DFT results

| Compound | Space group | lab value | Functional | Result |
|---|---|---|---|---|
| ZnBe₂Te₃ | Cc | - | r2SCAN+rVV10 | density 5.32 g/cm^3; energy relative to competing phases 8 meV atom⁻¹; atomization energy per atom 3.29 eV atom⁻¹ |
| antiperovskite Y₃SnC | - | - | r2SCAN | density 5.66 g/cm^3; energy relative to competing phases -33 meV atom⁻¹; atomization energy per atom 5.43 eV atom⁻¹; Fermi-level density of states 0.44 per eV per atom |
| InMoO3 | P-1 | - | r2SCAN+U | density 6.43 g/cm^3 |
| Sm2TlH2 | I4/mmm | - | r2SCAN | density 8.95 g/cm^3; energy relative to competing phases -40 meV atom⁻¹; Fermi-level density of states 0.26 per eV per atom |
| LaGa₂H₂ | P3̄m1 | - | r2SCAN | density 6.40 g/cm^3; energy relative to competing phases -14 meV atom⁻¹; atomization energy per atom 3.43 eV atom⁻¹; Fermi-level density of states 0.16 per eV per atom |
| LiLa₃Se₄ | Cmmm | - | r2SCAN+rVV10 | density 5.66 g/cm^3; energy relative to competing phases 28 meV atom⁻¹; atomization energy per atom 5.25 eV atom⁻¹; Fermi-level density of states 0.39 per eV per atom |
| Ba₂LaNbO₆ | C2/m | - | r2SCAN | density 6.18 g/cm^3; atomization energy per atom 6.44 eV atom⁻¹ |
| Ag₅I₄Cl | R3m | - | r2SCAN | density 5.33 g/cm^3; energy relative to competing phases 21 meV atom⁻¹; atomization energy per atom 2.41 eV atom⁻¹ |
| Sr₄Pt₃Ag | Pmm2 | - | r2SCAN | density 7.92 g/cm^3; energy relative to competing phases 13 meV atom⁻¹; atomization energy per atom 4.13 eV atom⁻¹; Fermi-level density of states 0.27 per eV per atom |
| Nb₂WMo | Fm3̄m | - | r2SCAN | density 11.54 g/cm^3; energy relative to competing phases 16 meV atom⁻¹; atomization energy per atom 6.70 eV atom⁻¹; Fermi-level density of states 0.53 per eV per atom |
| HfCuGe₂ | P4/nmm | - | r2SCAN | density 9.96 g/cm^3; energy relative to competing phases -3 meV atom⁻¹; atomization energy per atom 4.92 eV atom⁻¹; Fermi-level density of states 0.36 per eV per atom |
| magnesium telluride (MgTe) | F4̄3m | MgTe (phase not stated): cohesive energy 571 kJ/mol (heats of formation); MgTe (wurtzite, P63mc): density 3.85 g/cm³ | r2SCAN | density 3.73 g/cm^3; energy relative to competing phases -525 meV atom⁻¹; atomization energy per atom 3.05 eV atom⁻¹ |